Calculated properties

* Y6Al2C (Fm-3m): r2SCAN meta-GGA interband imaginary permittivity ε″ at 0.5 eV 22, interband imaginary permittivity ε″ at 0.75 eV 41, interband imaginary permittivity ε″ at 1 eV 17, interband imaginary permittivity ε″ at 1.25 eV 30, interband imaginary permittivity ε″ at 1.5 eV 20, interband imaginary permittivity ε″ at 2 eV 15
* AlIn4Mg2Sr (#166): r2SCAN meta-GGA nearest-neighbour In–Al distance 2.83 Å, nearest-neighbour Mg–In distance 3.00 Å, nearest-neighbour Sr–In distance 3.47 Å
* CoMnTiHf (#216): r2SCAN meta-GGA plasma frequency 3.34 eV, square root of the mean-square Fermi velocity 4.36 ×10⁵ m/s, λ × ρ0 20.4 ×10⁻¹⁶ Ω m²
* In2TeO6 (indium tellurate) (#58): r²SCAN + spin-orbit coupling spin-orbit-induced spin splitting in the valence band 0.00 meV, linear-in-k valence-band spin-splitting parameter 0.00 eV Å, conduction band spin-splitting energy 0.00 meV, conduction band spin splitting parameter αc 0.00 eV Å
* Ni2TiMg (#123): r2SCAN meta-GGA absorption cross section per particle volume (C_abs/V) for a small sphere immersed in water, 400 to 700 nm 13 μm²/μm³, absorption cross section per particle volume (C_abs/V) for a small sphere immersed in water, 700 to 1350 nm 8.4 μm²/μm³
* PtNi2 (#12): r2SCAN meta-GGA electronic density of states at the Fermi level N(EF) 1.15 per eV per atom
* ScY2Ca3Se6 (#12): r2SCAN meta-GGA interband imaginary permittivity ε″ at 3 eV 0.68, interband imaginary permittivity ε″ at 5 eV 5.9
* Sn2YBa2F11 (#145): r2SCAN meta-GGA nearest-neighbour Sn–F distance 2.07 Å, nearest-neighbour Y–F distance 2.16 Å, nearest-neighbour Ba–F distance 2.58 Å
* Rb2DyYTe4 (P2/m): r²SCAN+rVV10 shifted to the HSE06 gap index of refraction at 589 nm for light polarized perpendicular to the ab-plane 2.57, refractive index at 589 nm for light polarized along a 2.84, nb(589 nm) 2.84
* ThK2I2Br4 (#139): r²SCAN+rVV10 electric field gradient Vzz at Br -1.94 ×10²¹ V/m², asymmetry parameter of the electric field gradient at Br 0.17, absolute value of eQV_zz/h at the bromine nucleus 14.5 MHz, position of the highest-frequency peak in the bromine NQR spectrum 7.29 MHz
* Mn2Li3O5 (#2): r²SCAN+U 3d orbital population per Mn atom (occupied states) 4.9, band center ε_3d − E_VBM of occupied Mn states -4.23 eV, 2p orbital population per O atom (occupied states) 5.1, band center ε_2p − E_VBM of occupied O states -3.52 eV
* FeAlO3 (Pnma): HSE06 hybrid DFT calculated minimum vertical gap between the valence and conduction bands 3.74 eV